Simulation summary

With r²SCAN+rVV10, we obtain for the tungsten rhenium oxide WRe<sub>3</sub>O<sub>12</sub> [#25] (remark: doubtful) a density of states within about 0.4 eV of the Fermi level of 0.305 states/eV per atom. With DFT-PBE, we obtain for the niobium ruthenium iridium oxide Nb<sub>2</sub>RuIrO<sub>8</sub> [#65] (-3% strain applied along the [010] axis) a density of states within about 0.4 eV of the Fermi level of 0.470 states/eV per atom, a spin polarisation near the Fermi level of -18.94 %, a largest spin moment on one atom of 0.486 μB, an energy relative to the unstrained cell of 12.80 meV/atom and a uniaxial stress, positive in tension of -11.95 GPa. With rVV10, we obtain for Hf5WN6 [P4/mmm] a density of states within about 0.4 eV of the Fermi level of 0.371 states/eV per atom. Calculations on Co4GaGe3 [Pmc21] (at 1.5 GPa) with DFT-PBE yield a density of states within about 0.4 eV of the Fermi level of 0.827 states/eV per atom. With DFT-PBEsol, we obtain for Nd2MnO4 [Fmmm] (on the lattice of Nd2CoO4) a density of states within about 0.4 eV of the Fermi level of 1.639 states/eV per atom. With DFT-PBE, we obtain for the silver lead oxide Ag<sub>5</sub>Pb<sub>2</sub>O<sub>6</sub> [#162] (-1.2% strain applied along the [0001] axis) a density of states within about 0.4 eV of the Fermi level of 0.116 states/eV per atom, an energy relative to the unstrained cell of 0.871 meV/atom and a uniaxial stress, positive in tension of -1.407 GPa. Calculations on intermetallic FeNi<sub>2</sub> [#63] with DFT (LDA) yield a density of states within about 0.4 eV of the Fermi level of 0.975 states/eV per atom, a spin polarisation near the Fermi level of -55.27 % and a largest spin moment on one atom of 2.657 μB. With DFT-r2SCAN, we obtain for the bismuth indium gallium nitride Bi<sub>3</sub>InGa<sub>2</sub>N<sub>6</sub> [#156] a density of states within about 0.4 eV of the Fermi level of 0.240 states/eV per atom. With PBE+U, we obtain for the lithium cobalt oxide LiCo<sub>2</sub>O<sub>4</sub> [#74] (remark: not the ground state) a density of states within about 0.4 eV of the Fermi level of 0.176 states/eV per atom, a spin polarisation near the Fermi level of -38.18 % and a largest spin moment on one atom of 2.961 μB. Calculations on the platinum cobalt iridium silicide Pt<sub>2</sub>CoIrSi<sub>8</sub> [#160] with PW91 yield a density of states within about 0.4 eV of the Fermi level of 0.217 states/eV per atom. Calculations on PbAs<sub>2</sub>Sb<sub>2</sub>O<sub>9</sub> [#139] (external pressure of 2.5 GPa) with DFT-PBE (remark: doubtful) yield a density of states within about 0.4 eV of the Fermi level of 0.085 states/eV per atom. With DFT (LDA), we obtain for LiMnS2 [C2/m] (remark: not the ground state) a density of states within about 0.4 eV of the Fermi level of 0.613 states/eV per atom and a largest spin moment on one atom of 2.342 μB. Calculations on Fe (elemental iron) [#139] (+4.5% [100]/[001] shear strain) with DFT-PBEsol yield a density of states within about 0.4 eV of the Fermi level of 1.298 states/eV per atom and a largest spin moment on one atom of 1.513 μB. Experiment gives unstrained Fe (γ (fcc)) an ordered moment of 0.7 μB (for Fe, precipitates in fcc copper, 1.5-4.6 K, neutron diffraction). Calculations on SbB<sub>5</sub>N<sub>6</sub> [#38] (at the lattice parameters of AlB<sub>5</sub>N<sub>6</sub>) with PBE+D3 yield a density of states within about 0.4 eV of the Fermi level of 0.270 states/eV per atom. Calculations on ordered Ta<sub>1.5</sub>Nb<sub>1.5</sub>RuC<sub>2</sub> [#164] with DFT-PBE yield a density of states within about 0.4 eV of the Fermi level of 0.554 states/eV per atom. Calculations on intermetallic Au<sub>9</sub>HgSn<sub>2</sub> [#5] with r²SCAN+rVV10 yield a density of states within about 0.4 eV of the Fermi level of 0.275 states/eV per atom. With DFT-PBE, we obtain for ordered Ba<sub>0.75</sub>Sr<sub>0.25</sub>CoO<sub>3</sub> [#6] (FM) a density of states within about 0.4 eV of the Fermi level of 0.439 states/eV per atom, a spin polarisation near the Fermi level of -75.77 % and a largest spin moment on one atom of 0.799 μB. Calculations on SbB<sub>5</sub>P<sub>6</sub> [#38] with rev-vdW-DF2 yield a density of states within about 0.4 eV of the Fermi level of 0.282 states/eV per atom. With RPBE, we obtain for the zirconium titanium molybdenum silicide ZrTi<sub>2</sub>MoSi<sub>8</sub> [#21] a density of states within about 0.4 eV of the Fermi level of 0.347 states/eV per atom. Calculations on CrSb<sub>2</sub> (chromium diantimonide) [#43] ((010)-plane biaxial strain: -1.5%) with DFT (LDA) yield a density of states within about 0.4 eV of the Fermi level of 0.360 states/eV per atom and a largest spin moment on one atom of 3.017 μB. When unstrained CrSb2 (phase not stated) is measured, the ordered moment is 1.94 μB (for Cr, 4 K, neutron diffraction). Calculations on the lithium iron sulfide LiFeS<sub>2</sub> [#12] ((001)-plane biaxial strain: -1.5%) with DFT-PBEsol (remark: doubtful) yield a density of states within about 0.4 eV of the Fermi level of 0.735 states/eV per atom. With DFT-PBE, we obtain for Nb<sub>5</sub>MoC<sub>3</sub>P<sub>3</sub> [#156] a density of states within about 0.4 eV of the Fermi level of 0.532 states/eV per atom. Calculations on In (indium metal) [#166] with TPSS yield a density of states within about 0.4 eV of the Fermi level of 0.421 states/eV per atom. With DFT-PBE, we obtain for Ni<sub>6</sub>GeSi<sub>5</sub> [#25] a density of states within about 0.4 eV of the Fermi level of 0.282 states/eV per atom. With LAK, we obtain for ZrTiN2 [Cm] a density of states within about 0.4 eV of the Fermi level of 0.377 states/eV per atom. With rVV10, we obtain for the tungsten tantalum sulfide WTaS<sub>4</sub> [#164] a density of states within about 0.4 eV of the Fermi level of 0.318 states/eV per atom. With DFT-PBEsol, we obtain for CoNi4Si10 [R-3m] (at 6 GPa) a density of states within about 0.4 eV of the Fermi level of 0.212 states/eV per atom. Calculations on AlB<sub>6</sub>P<sub>7</sub> [#42] with vdW-DF yield a density of states within about 0.4 eV of the Fermi level of 0.067 states/eV per atom. Calculations on the tungsten molybdenum nitride WMo<sub>2</sub>N<sub>3</sub> [#36] (external pressure of 5 GPa) with DFT-PBEsol yield a density of states within about 0.4 eV of the Fermi level of 0.445 states/eV per atom. With PBE+D3(BJ), we obtain for W2V2S3Se5 [P3m1] a density of states within about 0.4 eV of the Fermi level of 0.290 states/eV per atom, a spin polarisation near the Fermi level of -20.88 % and a largest spin moment on one atom of 0.770 μB. With DFT-PBE, we obtain for the hafnium tantalum niobium oxide HfTa<sub>2</sub>NbO<sub>8</sub> [#44] a density of states within about 0.4 eV of the Fermi level of 0.376 states/eV per atom. Calculations on ordered Ta<sub>0.875</sub>Nb<sub>0.125</sub>C [#12] ((001)-plane biaxial strain: +2%) with r²SCAN+D3(BJ) yield a density of states within about 0.4 eV of the Fermi level of 0.321 states/eV per atom.